We ran DFT (PBEsol) on the neutral Sb_Te defect (next to 3 Bi and 3 Sb) in a sheet of BiSbTe3 (cell size N_atoms = 20) and found that its thickness excluding van der Waals radii is 7.426 Å, its mean radial displacement of the defect's first coordination shell (positive outward) is -0.061 Å and its maximum change in position of a host atom is 0.167 Å.
When the P_S defect (1-fold site) in a sheet of As2SSe2 (doped with 25% phosphorus) is calculated with DFT (PBEsol), the thickness excluding van der Waals radii is 5.981 Å, the mean dopant–nearest-neighbour distance is 2.349 Å and the areal strain based on area per atom is -4.613 %.
When a free-standing 2D crystal of brucite-type H2ZnO2 (layer number N = 1) is calculated with r2SCAN+D3(BJ), the thickness excluding van der Waals radii is 3.975 Å and the a is 3.166 Å.
When the neutral Se_Ga defect in a sheet of GaSe (cell size N_atoms = 36) is calculated with DFT (PBEsol), the thickness excluding van der Waals radii is 4.929 Å, the mean radial displacement of the defect's first coordination shell (positive outward) is 0.208 Å and the maximum change in position of a host atom is 0.237 Å.
When a free-standing 2D crystal of PbSnO2 in P4/nmm, tetragonal (3L) is calculated with PBE+D3(BJ) (remark: doubtful), the thickness excluding van der Waals radii is 12.26 Å.
When the neutral Vac_Ga defect (next to 1 Al, 2 S and 1 Se) in a sheet of AlGa5Se3S3 (cell size N_atoms = 36) is calculated with DFT (PBEsol), the thickness excluding van der Waals radii is 3.698 Å, the mean radial displacement of the defect's first coordination shell (positive outward) is -0.413 Å and the maximum change in position of a host atom is 1.016 Å.
We ran DFT (PBEsol) on the neutral S_Se defect (next to 1 Hf and 2 Zr) in a sheet of Hf2ZrS3Se3 (cell size N_atoms = 27) and found that its thickness excluding van der Waals radii is 3.211 Å, its mean radial displacement of the defect's first coordination shell (positive outward) is -0.018 Å and its maximum change in position of a host atom is 0.025 Å.
When a neutral Te vacancy in a sheet of Bi2Te2S (35-atom cell) is calculated with DFT (PBE), the thickness excluding van der Waals radii is 7.132 Å, the mean radial displacement of the defect's first coordination shell (positive outward) is -0.154 Å and the maximum change in position of a host atom is 0.370 Å.
When the neutral C_Cl defect (site 1 of 2) in a sheet of Sc4COCl4 (cell size N_atoms = 20) is calculated with DFT (PBEsol), the thickness excluding van der Waals radii is 5.798 Å, the mean radial displacement of the defect's first coordination shell (positive outward) is -0.122 Å and the maximum change in position of a host atom is 0.169 Å.
We ran DFT-LDA on the neutral Vac_N defect in a sheet of InB2N3 (cell size N_atoms = 24) and found that its thickness excluding van der Waals radii is 1.230 Å, its mean radial displacement of the defect's first coordination shell (positive outward) is 0.340 Å and its maximum change in position of a host atom is 1.063 Å.
We ran r2SCAN meta-GGA on the neutral Sb_Ge defect in a sheet of Ge2Sb2Se5 (cell size N_atoms = 36) and found that its thickness excluding van der Waals radii is 13.47 Å, its mean radial displacement of the defect's first coordination shell (positive outward) is 0.057 Å and its maximum change in position of a host atom is 0.157 Å.
We ran DFT (PBE) on Ga substituting for Sn in a sheet of ZrSnS4 (25% Ga) and found that its thickness excluding van der Waals radii is 3.340 Å, its average of the 6 shortest interatomic distances from the doping site is 2.606 Å and its areal strain based on area per atom is -1.302 %.